Relaxed structures from a DFT study of these cases:
- a Ga dangling bond (backed by two As and one O) with added Cl near the interface of Al2O3 on Ga-terminated GaAs(001)
- a Ga dangling bond (backed by two As and one O) near the interface of Al2O3 on Ga-terminated GaAs(001)

They can include metastable forms and reference structures, such as a clean host or a free molecule. Learned potentials proposed many of the starting structures, and made any amorphous part.

A periodic cell (Al56As48ClGa56HO95), relaxed in r2SCAN:
257
Lattice="11.3358 0 0 0 11.3358 0 -0.0466 0.1965 31.2178" pbc="T T T"
Ga 8.666 8.696 0.164
Ga 2.574 8.82 0.236
Ga 8.164 2.743 0.264
O 1.72 4.076 0.262
Ga 5.795 5.505 0.326
Ga 0.133 11.255 0.313
Ga 5.27 0.471 0.494
Ga 2.864 2.902 0.989
As 9.82 4.29 1.38
As 1.263 7.15 1.472
As 7.068 7.265 1.486
As 4.106 10.053 1.703
As 9.898 10.058 1.738
As 1.34 1.328 1.916
As 6.968 1.458 1.878
As 4.371 4.443 1.954
Ga 8.467 5.739 2.91
Ga 11.227 2.966 2.985
Ga 2.699 5.844 3.034
Ga 11.301 8.533 3.047
Ga 5.615 8.606 2.999
Ga 8.455 0.043 3.195
Ga 5.706 2.968 3.327
Ga 2.791 11.343 3.294
As 1.335 4.348 4.444
As 9.857 7.123 4.439
As 9.855 1.563 4.501
As 4.171 7.227 4.457
As 7.006 9.956 4.527
As 4.21 1.506 4.606
As 7.145 4.434 4.56
As 1.329 9.92 4.579
Ga 11.269 0.099 5.902
Ga 2.746 2.946 5.928
Ga 11.278 5.749 5.896
Ga 5.605 5.805 5.883
Ga 8.453 8.534 5.901
Ga 5.634 0.077 5.976
Ga 8.485 2.954 5.966
Ga 2.794 8.576 5.97
As 1.349 1.499 7.343
As 4.207 4.365 7.303
As 1.362 7.154 7.345
As 9.863 9.997 7.304
As 7.052 1.526 7.353
As 9.893 4.352 7.371
As 7.019 7.17 7.351
As 4.2 10.005 7.374
Ga 8.474 0.086 8.733
Ga 5.607 2.943 8.745
Ga 2.806 5.761 8.741
Ga 11.291 8.606 8.747
Ga 2.776 0.088 8.771
Ga 11.279 2.912 8.771
Ga 8.442 5.749 8.766
Ga 5.623 8.597 8.78
As 1.394 4.333 10.124
As 4.204 1.513 10.161
As 9.866 1.481 10.189
As 7.027 4.335 10.196
As 4.193 7.186 10.186
As 9.858 7.192 10.154
As 1.368 10.005 10.207
As 7.062 10.029 10.151
Ga -0.005 5.774 11.502
Ga 5.652 0.103 11.559
Ga 11.297 0.099 11.635
Ga 2.759 2.913 11.558
Ga 8.418 2.869 11.607
Ga 5.621 5.788 11.599
Ga 2.786 8.584 11.647
Ga 8.458 8.621 11.581
As 4.16 4.34 12.936
As 9.949 4.309 12.867
As 1.388 1.528 13.04
As 1.341 7.128 13.027
As 7.013 7.262 13.006
As 4.265 10.044 12.987
As 9.888 9.985 13.038
As 7 1.466 13.081
Ga 8.566 5.784 14.158
Ga 2.896 0.139 14.407
Ga 5.47 2.925 14.399
Ga 11.293 2.987 14.43
Ga 2.789 5.695 14.42
Ga -0.018 8.586 14.479
Ga 5.577 8.653 14.53
Ga 8.445 11.336 14.477
As 7.08 4.438 15.454
As 9.864 1.513 15.796
As 9.847 7.053 15.803
As 3.989 7.264 15.821
As 1.574 9.969 15.765
As 4.075 1.614 15.97
As 1.362 4.329 15.951
As 7.095 9.98 16.064
Ga 5.803 6.04 16.744
Ga 8.2 2.899 16.91
Ga 0.19 0.174 16.962
Ga 5.794 0.402 17.217
Ga 0.147 5.972 17.324
Ga 8.255 8.082 17.331
Ga 2.283 2.722 17.641
Ga 2.624 8.611 17.693
Cl 4.978 4.175 17.819
O 7.008 1.747 17.893
O 6.699 7.2 17.916
O 0.905 7.67 17.903
O 1.227 1.219 18.191
O 11.143 10.386 18.413
O 8.641 3.719 18.47
O 4.294 8.393 18.621
O 4.769 11.21 18.677
Al 11.11 8.688 18.821
O 11.187 5.088 18.923
O 9.434 7.999 18.858
O 2.595 3.814 19.119
O 2.292 9.976 19.218
Al 7.504 2.416 19.535
Al 5.809 7.603 19.524
Al 1.078 11.283 19.56
Al 9.967 3.868 19.689
Al 3.997 9.726 19.794
Al 5.18 0.76 20.102
Al 4.333 3.995 20.07
Al 1.296 4.74 20.12
O 6.419 3.723 20.231
O 4.925 6.08 20.177
O 6.889 0.73 20.324
O 9.102 2.285 20.301
O 1.867 6.575 20.287
O 0.238 3.164 20.385
O 7.339 6.893 20.375
O 6.049 9.289 20.431
Al 8.876 7.667 20.579
O -0.021 8.594 20.597
O 4.312 2.201 20.665
Al 7.221 5.192 20.84
O 10.87 11.266 20.762
O 9.036 4.918 20.882
O 1.822 0.882 21
Al 3.467 6.656 21.035
O 8.719 9.347 21.11
O 3.805 8.427 21.163
Al 7.314 10.484 21.202
O 4.249 10.997 21.182
O 3.147 4.677 21.297
Al 9.723 1.119 21.354
Al 0.579 7.072 21.422
Al 10.383 9.791 21.595
Al 0.871 2.211 21.673
O 0.308 5.288 21.671
Al 3.359 1.173 21.82
O 9.886 7.133 22.056
O 8.554 0.227 22.223
Al 4.999 9.261 22.246
Al 9.986 5.256 22.406
O 10.754 1.813 22.637
O 6.769 5.24 22.563
O 2.154 2.745 22.806
O 6.451 10.321 22.839
O 3.546 6.549 22.93
Al 2.994 4.482 23.04
O 1.047 7.681 23.031
O 6.022 7.872 23.038
O 6.671 2.105 23.266
O 9.017 3.846 23.322
Al 5.386 6.187 23.345
O 10.74 9.687 23.328
O 3.975 0.851 23.458
Al 7.221 3.796 23.51
O 4.639 4.362 23.639
O 3.712 9.402 23.609
Al 7.646 0.346 23.753
Al 10.642 7.618 23.834
Al 2.645 7.91 23.799
Al 9.834 2.448 24.011
O 10.631 5.822 24.037
Al 7.123 8.859 24.086
O 1.485 0.69 24.278
Al 5.326 1.62 24.274
Al 0.369 10.672 24.473
Al 3.069 10.891 24.464
Al 1.537 2.571 24.612
O 2.032 4.435 24.563
O 8.233 10.187 24.566
O 8.765 7.806 24.685
O 8.751 1.387 24.847
O 11.156 3.08 24.962
O 1.747 9.694 25.028
O 5.295 6.279 25.098
O 6.408 0.493 25.211
O 6.817 4.203 25.166
Al 5.009 4.447 25.427
Al 10.867 4.798 25.406
O 4.679 2.64 25.53
O 2.32 7.181 25.479
Al 9.467 9.384 25.506
O 11.008 8.167 25.58
O 6.105 8.952 25.626
O 10.595 10.78 25.826
O 3.974 11.387 25.945
Al 2.243 5.457 26.021
Al 1.325 8.461 26.238
O 9.39 5.124 26.338
Al 7.781 1.15 26.421
O 2.025 2.301 26.377
Al 5.853 7.333 26.354
Al 5.639 10.52 26.373
Al 8.962 7.096 26.503
Al 3.698 1.723 26.61
Al 7.605 4.566 26.717
O 3.748 4.858 26.662
O 0.625 5.226 26.744
O 7.34 6.502 26.829
O 7.921 2.778 27.049
O 8.866 8.909 27.101
O 4.608 7.228 27.594
Al 10.535 11.086 27.555
O 6.674 11.49 27.616
O 9.07 0.68 27.81
Al 0.862 2.296 27.776
O 6.049 4.523 27.803
O 2.084 9.01 27.762
O 4.826 9.833 27.854
O 0.699 0.551 28.021
O 10.674 3.157 27.994
O 9.948 6.914 27.998
Al 10.404 5.171 28.101
O 4.35 1.676 28.225
Al 4.509 5.533 28.271
Al 9.015 2.649 28.435
Al 3.742 8.533 28.397
O 11.005 9.696 28.51
O 8.632 4.511 28.756
Al 9.654 8.544 28.765
Al 4.833 11.311 28.776
Al 1.421 10.35 28.918
O 1.858 2.832 29.127
O 3.05 5.366 29.151
Al 7.694 11.452 29.219
Al 6.956 4.861 29.292
O 3.022 11.287 29.297
Al 3.136 1.715 29.541
O 0.105 5.344 29.583
O 5.697 6.043 29.733
O 8.424 9.838 29.715
Al 1.714 4.567 29.804
O 8.287 1.844 29.884
O 3.518 8.472 30.077
O 6.012 11.447 30.09
H 10.779 0.961 30.398
O 9.785 7.723 30.471
O 1.171 10.137 30.704
O 6.901 4.221 30.926
O 3.943 1.97 31.062
Ga 10.86 6.259 31.137

A periodic cell (Al56As48ClGa56HO95), relaxed in r2SCAN:
257
Lattice="11.3358 0 0 0 11.3358 0 -0.0466 0.1965 31.2178" pbc="T T T"
O 1.782 4.144 0.223
Ga 8.681 8.709 0.171
Ga 2.602 8.812 0.21
Ga 8.163 2.756 0.269
Ga 5.781 5.54 0.324
Ga 0.158 11.251 0.302
Ga 5.267 0.481 0.473
Ga 2.877 2.931 0.961
As 9.834 4.295 1.381
As 1.284 7.157 1.472
As 7.082 7.275 1.494
As 4.119 10.056 1.692
As 9.924 10.063 1.741
As 1.359 1.348 1.896
As 6.975 1.451 1.873
As 4.385 4.449 1.963
Ga 8.483 5.742 2.913
Ga 11.241 2.967 2.988
Ga 2.713 5.846 3.042
Ga 11.324 8.535 3.05
Ga 5.631 8.615 3.002
Ga 8.473 0.045 3.194
Ga 5.726 2.966 3.324
Ga 2.806 11.353 3.278
As 9.882 7.119 4.444
As 9.877 1.557 4.509
As 1.357 4.341 4.454
As 4.193 7.227 4.466
As 7.032 9.953 4.535
As 4.234 1.499 4.605
As 7.165 4.427 4.567
As 1.357 9.924 4.579
Ga 11.296 0.092 5.911
Ga 2.776 2.934 5.933
Ga 11.301 5.742 5.904
Ga 5.626 5.8 5.893
Ga 8.48 8.526 5.908
Ga 5.66 0.073 5.981
Ga 8.511 2.949 5.974
Ga 2.819 8.576 5.977
As 4.235 4.349 7.318
As 9.897 9.98 7.317
As 1.384 1.485 7.356
As 7.085 1.513 7.365
As 9.924 4.34 7.385
As 1.391 7.143 7.355
As 7.053 7.157 7.364
As 4.233 9.997 7.387
Ga 8.509 0.068 8.745
Ga 2.813 0.075 8.791
Ga 5.651 2.937 8.76
Ga 11.318 2.898 8.783
Ga 2.821 5.733 8.755
Ga 8.475 5.735 8.784
Ga -0.013 8.586 8.767
Ga 5.654 8.582 8.789
As 4.24 1.516 10.176
As 9.917 1.457 10.198
As 1.404 4.32 10.166
As 7.081 4.313 10.23
As 4.234 7.143 10.184
As 9.898 7.164 10.184
As 1.414 9.974 10.227
As 7.101 10.005 10.167
Ga 0.008 0.075 11.647
Ga 5.698 0.104 11.554
Ga 8.503 2.85 11.633
Ga 2.8 2.911 11.585
Ga -0.006 5.737 11.578
Ga 5.659 5.765 11.621
Ga 2.822 8.512 11.647
Ga 8.493 8.587 11.602
As 4.325 9.983 12.929
As 9.973 4.274 12.998
As 4.185 4.353 12.983
As 7.064 7.214 13.043
As 9.938 9.948 13.042
As 1.433 1.511 13.055
As 7.076 1.451 13.08
As 1.379 7.079 13.078
Ga 8.515 5.703 14.301
Ga 2.905 11.347 14.319
Ga 5.553 2.924 14.36
Ga 0.084 2.975 14.538
Ga 2.815 5.674 14.538
Ga -0.002 8.537 14.504
Ga 5.662 8.671 14.508
Ga 8.533 11.323 14.476
As 6.983 4.396 15.659
As 4.303 1.378 15.776
As 9.933 1.486 15.815
As 4.05 7.366 15.826
As 1.606 9.915 15.769
As 9.905 6.967 15.858
As 1.572 4.194 16.15
As 7.226 9.922 16.058
Ga 5.73 6.081 16.89
Ga 0.258 0.14 16.959
Ga 8.328 2.901 16.963
Ga 5.93 0.281 17.255
Ga 0.245 5.916 17.373
Ga 8.294 8.017 17.366
Ga 2.828 2.197 17.534
Ga 2.66 8.547 17.769
O 7.087 1.753 17.89
O 0.95 7.653 17.941
O 6.675 7.257 18.013
O 1.401 1.118 18.161
O 8.993 3.96 18.241
Cl 4.2 5.041 18.309
O 11.214 10.377 18.431
O 4.844 11.004 18.629
O 9.475 8.037 18.87
Al 11.156 8.684 18.85
O 4.058 2.274 18.956
O 4.15 8.041 19.029
O 11.303 5.199 19.052
O 2.362 9.919 19.203
Al 7.39 2.238 19.593
Al 10.052 3.876 19.624
Al 1.155 11.244 19.56
Al 5.943 7.579 19.73
Al 4.917 0.906 19.945
Al 4.072 9.705 19.867
O 9.078 2.261 20.116
O 6.433 3.734 20.095
Al 4.458 3.58 20.192
O 6.699 0.731 20.278
O 0.33 3.195 20.338
Al 1.23 4.87 20.336
O 1.818 6.657 20.396
O 7.509 6.824 20.355
O 6.022 9.267 20.441
Al 8.962 7.729 20.597
O 11.263 8.636 20.647
O 10.873 11.317 20.742
Al 7.355 5.126 20.828
O 2.933 4.37 20.924
O 9.135 4.792 20.915
O 5.107 6.355 20.881
Al 3.46 7.022 20.882
O 1.861 0.881 20.988
O 8.674 9.385 21.143
O 4.199 11.058 21.102
Al 7.208 10.525 21.185
Al 9.698 1.172 21.28
O 4.552 2.188 21.291
O 3.638 8.68 21.385
Al 0.522 7.136 21.54
Al 0.889 2.196 21.647
Al 10.34 9.885 21.625
O 0.358 5.295 21.85
Al 3.354 1.101 21.954
O 8.5 0.298 22.144
O 9.911 7.104 22.062
Al 4.926 9.341 22.424
O 6.902 5.2 22.529
Al 9.979 5.23 22.478
O 10.714 1.885 22.559
O 2.127 2.729 22.81
Al 2.906 4.522 22.833
O 3.322 6.474 22.754
O 6.391 10.407 22.839
Al 5.352 6.192 22.93
O 6.028 7.935 22.974
O 0.972 7.75 23.129
O 6.701 2.086 23.273
O 4.605 4.386 23.309
O 10.715 9.783 23.343
O 9.023 3.842 23.392
O 3.95 0.667 23.542
Al 7.231 3.776 23.518
Al 7.638 0.377 23.73
Al 2.631 7.808 23.796
O 3.688 9.324 23.821
Al 10.6 7.622 23.917
Al 9.859 2.433 24.015
O 10.575 5.835 24.103
Al 7.133 8.853 24.063
Al 5.304 1.574 24.204
O 1.446 0.733 24.309
O 2.102 4.453 24.504
O 8.22 10.196 24.515
Al 0.326 10.727 24.526
Al 1.566 2.617 24.612
Al 3.023 10.849 24.613
O 8.752 7.825 24.67
O 8.76 1.382 24.841
O 5.168 6.311 24.793
O 11.169 3.098 24.954
O 6.678 4.185 25.121
Al 4.869 4.498 25.121
O 6.396 0.513 25.218
O 1.668 9.785 25.181
O 4.533 2.671 25.32
Al 10.8 4.786 25.455
O 2.276 7.18 25.489
Al 9.427 9.409 25.528
O 10.967 8.199 25.627
O 6.083 8.952 25.571
O 10.516 10.819 25.851
Al 2.234 5.443 25.999
O 3.972 11.414 26.038
Al 5.725 7.284 26.139
Al 1.295 8.46 26.277
Al 7.768 1.163 26.416
O 2.023 2.354 26.392
O 9.312 5.105 26.373
Al 5.64 10.507 26.37
Al 8.857 7.092 26.508
Al 3.713 1.799 26.58
O 3.807 4.876 26.55
Al 7.481 4.553 26.652
O 0.612 5.219 26.73
O 7.219 6.47 26.651
O 7.906 2.799 27.033
O 8.788 8.901 27.1
O 4.596 7.214 27.498
Al 10.518 11.114 27.576
O 6.662 11.498 27.612
O 9.046 0.701 27.825
Al 0.854 2.313 27.776
O 2.091 8.983 27.798
O 6.076 4.503 27.858
O 4.85 9.814 27.859
O 0.692 0.563 28.019
O 10.656 3.159 27.991
O 9.835 6.903 28.009
Al 10.329 5.167 28.146
O 4.368 1.738 28.198
Al 4.541 5.521 28.197
Al 8.991 2.664 28.44
Al 3.772 8.506 28.385
O 10.988 9.693 28.484
Al 4.838 11.337 28.722
Al 9.619 8.556 28.76
O 8.659 4.492 28.863
Al 1.436 10.359 28.894
O 3.043 5.362 29.02
O 1.847 2.843 29.131
Al 7.679 11.465 29.223
Al 6.966 4.861 29.333
O 3.035 11.317 29.253
Al 3.152 1.743 29.511
O 0.108 5.376 29.569
O 5.698 6.063 29.728
O 8.42 9.851 29.722
Al 1.726 4.598 29.756
O 8.267 1.852 29.892
O 3.564 8.439 30.074
O 5.995 11.465 30.068
H 10.782 0.949 30.392
O 9.798 7.74 30.474
O 1.199 10.139 30.681
O 3.946 1.986 31.045
O 6.883 4.235 30.969
Ga 10.875 6.274 31.138

A periodic cell (Al56As48ClGa56HO95), relaxed in r2SCAN:
257
Lattice="11.3358 0 0 0 11.3358 0 -0.0466 0.1965 31.2178" pbc="T T T"
Ga 8.665 8.701 0.161
Ga 2.573 8.826 0.24
Ga 8.162 2.749 0.262
O 1.702 4.067 0.269
Ga 5.796 5.506 0.317
Ga 0.132 11.259 0.314
Ga 5.27 0.477 0.501
Ga 2.857 2.904 0.996
As 9.815 4.298 1.38
As 1.258 7.156 1.473
As 7.063 7.27 1.482
As 4.102 10.06 1.709
As 9.893 10.066 1.738
As 1.334 1.331 1.923
As 6.966 1.471 1.881
As 4.367 4.452 1.949
Ga 8.461 5.748 2.909
Ga 11.221 2.973 2.986
Ga 2.695 5.852 3.034
Ga 11.296 8.541 3.047
Ga 5.612 8.612 2.999
Ga 8.451 0.052 3.196
Ga 5.699 2.979 3.328
Ga 2.786 11.349 3.3
As 1.329 4.357 4.445
As 9.85 7.133 4.44
As 9.848 1.572 4.504
As 4.165 7.236 4.459
As 7 9.966 4.528
As 4.204 1.517 4.609
As 7.138 4.445 4.562
As 1.322 9.927 4.583
Ga 11.262 0.109 5.904
Ga 2.739 2.956 5.93
Ga 5.597 5.816 5.885
Ga 11.271 5.759 5.896
Ga 8.447 8.545 5.902
Ga 5.627 0.087 5.977
Ga 8.476 2.964 5.968
Ga 2.788 8.585 5.972
As 1.339 1.511 7.345
As 4.197 4.378 7.306
As 1.353 7.165 7.348
As 9.854 10.008 7.308
As 7.042 1.537 7.356
As 9.883 4.364 7.372
As 7.011 7.184 7.354
As 4.191 10.016 7.377
Ga 8.464 0.098 8.736
Ga 5.596 2.957 8.747
Ga 2.794 5.773 8.745
Ga 2.766 0.1 8.774
Ga 11.268 2.924 8.773
Ga 8.432 5.762 8.768
Ga 5.615 8.61 8.782
Ga 11.283 8.618 8.75
As 1.379 4.345 10.129
As 4.189 1.531 10.163
As 9.853 1.495 10.192
As 7.016 4.35 10.199
As 4.183 7.199 10.188
As 9.848 7.205 10.157
As 1.358 10.018 10.212
As 7.049 10.045 10.157
Ga 11.315 5.785 11.508
Ga 5.639 0.127 11.559
Ga 11.283 0.113 11.635
Ga 2.742 2.926 11.565
Ga 8.405 2.884 11.611
Ga 5.607 5.8 11.603
Ga 2.78 8.599 11.65
Ga 8.447 8.634 11.583
As 9.932 4.322 12.88
As 4.145 4.353 12.944
As 1.367 1.543 13.047
As 1.333 7.139 13.026
As 7.001 7.273 13.008
As 9.871 10.005 13.04
As 4.253 10.071 12.988
As 6.979 1.492 13.088
Ga 8.538 5.786 14.171
Ga 2.876 0.158 14.413
Ga 5.445 2.943 14.419
Ga 11.273 3 14.445
Ga 2.772 5.705 14.428
Ga 11.31 8.604 14.464
Ga 5.585 8.692 14.519
Ga 8.426 11.362 14.476
As 7.049 4.452 15.488
As 9.834 1.531 15.811
As 9.84 7.074 15.782
As 4.003 7.289 15.791
As 1.561 9.977 15.762
As 4.051 1.626 15.991
As 1.356 4.332 15.968
As 7.093 10.007 16.069
Ga 5.813 6.096 16.763
Ga 8.143 2.889 16.935
Ga 0.158 0.168 16.952
Ga 5.745 0.389 17.239
Ga 0.117 5.982 17.299
Ga 8.293 8.12 17.331
Ga 2.654 8.569 17.639
Ga 2.249 2.704 17.663
O 6.929 1.76 17.915
Cl 4.806 4.331 17.855
O 6.712 7.277 17.9
O 0.938 7.644 17.898
O 1.195 1.208 18.182
O 11.112 10.387 18.399
O 8.554 3.724 18.49
O 4.27 8.375 18.652
O 4.72 11.155 18.683
O 9.493 8.01 18.83
Al 11.168 8.693 18.812
O 11.123 5.087 18.892
O 2.538 3.707 19.218
O 2.217 9.945 19.228
Al 5.885 7.691 19.539
Al 7.433 2.415 19.564
Al 1.043 11.289 19.553
Al 9.869 3.885 19.708
Al 3.881 9.664 19.837
Al 5.167 0.635 20.13
Al 4.341 3.801 20.098
Al 1.193 4.72 20.058
O 6.317 3.724 20.231
O 6.871 0.7 20.336
O 9.033 2.291 20.323
O 5.134 6.207 20.286
O 1.929 6.476 20.307
O 7.423 6.968 20.33
O 0.155 3.152 20.364
O 6.054 9.308 20.473
Al 8.959 7.678 20.563
O 0.006 8.567 20.594
O 4.309 2.082 20.672
O 10.856 11.27 20.747
Al 7.045 5.299 20.802
O 8.951 4.943 20.88
O 1.798 0.885 20.988
Al 3.56 6.591 21.039
O 8.756 9.358 21.095
O 3.764 8.396 21.204
Al 7.341 10.475 21.23
O 4.192 10.925 21.219
Al 9.711 1.128 21.348
O 3.399 4.668 21.328
Al 0.634 7.048 21.421
Al 0.857 2.23 21.648
O 0.271 5.278 21.627
Al 10.413 9.789 21.591
Al 3.324 1.129 21.844
O 9.903 7.146 22.067
O 8.556 0.23 22.233
Al 4.994 9.258 22.254
Al 9.939 5.268 22.385
O 10.752 1.818 22.626
O 6.755 5.263 22.563
O 2.165 2.755 22.765
O 6.455 10.324 22.855
Al 3.075 4.469 23.047
O 3.568 6.513 22.959
O 1.072 7.664 23.029
O 6.017 7.878 23.063
O 6.676 2.113 23.269
O 9.012 3.852 23.313
O 10.77 9.692 23.321
Al 5.402 6.189 23.384
O 3.982 0.855 23.474
Al 7.213 3.814 23.499
O 3.718 9.395 23.633
O 4.687 4.332 23.707
Al 7.649 0.351 23.762
Al 10.657 7.61 23.824
Al 2.672 7.888 23.791
Al 9.832 2.457 24.002
O 10.636 5.815 24.017
Al 7.125 8.866 24.099
O 1.497 0.7 24.26
Al 5.336 1.639 24.284
O 2.062 4.424 24.545
Al 0.379 10.685 24.473
Al 3.079 10.887 24.485
Al 1.546 2.577 24.595
O 8.245 10.189 24.566
O 8.771 7.807 24.692
O 8.759 1.393 24.849
O 11.165 3.084 24.946
O 5.316 6.28 25.135
O 1.75 9.718 25.055
O 6.416 0.496 25.216
O 6.857 4.216 25.171
Al 10.875 4.8 25.39
Al 5.052 4.443 25.488
O 2.33 7.183 25.475
Al 9.48 9.386 25.502
O 4.723 2.633 25.578
O 11.02 8.165 25.572
O 6.12 8.959 25.648
O 10.601 10.786 25.823
Al 2.256 5.454 26.002
O 3.981 11.388 25.963
Al 1.336 8.463 26.237
O 9.41 5.133 26.337
Al 7.787 1.157 26.422
O 2.034 2.302 26.367
Al 5.873 7.342 26.382
Al 5.647 10.528 26.385
Al 8.981 7.104 26.503
Al 3.705 1.723 26.624
Al 7.636 4.573 26.722
O 3.744 4.859 26.679
O 0.639 5.223 26.726
O 7.363 6.513 26.856
O 7.929 2.781 27.055
O 8.884 8.918 27.103
O 4.611 7.234 27.607
Al 10.541 11.09 27.552
O 6.681 11.498 27.624
O 9.079 0.686 27.814
Al 0.87 2.301 27.767
O 6.047 4.533 27.781
O 2.088 9.008 27.769
O 4.835 9.837 27.869
O 0.706 0.556 28.017
O 10.683 3.163 27.99
O 9.972 6.922 27.995
Al 10.42 5.176 28.089
O 4.35 1.678 28.242
Al 4.503 5.539 28.277
Al 9.025 2.65 28.435
Al 3.746 8.54 28.406
O 11.012 9.704 28.515
O 8.633 4.518 28.742
Al 9.665 8.549 28.764
Al 4.835 11.315 28.788
Al 1.423 10.353 28.919
O 1.859 2.834 29.125
O 3.065 5.36 29.186
Al 7.699 11.458 29.222
Al 6.956 4.864 29.277
O 3.022 11.286 29.307
Al 3.132 1.715 29.55
O 0.111 5.346 29.581
O 5.704 6.047 29.725
O 8.428 9.843 29.716
Al 1.716 4.564 29.812
O 8.295 1.85 29.888
O 3.523 8.474 30.087
O 6.017 11.454 30.1
H 10.785 0.969 30.397
O 9.786 7.726 30.471
O 1.17 10.141 30.708
O 6.9 4.222 30.913
O 3.937 1.971 31.073
Ga 10.861 6.261 31.133
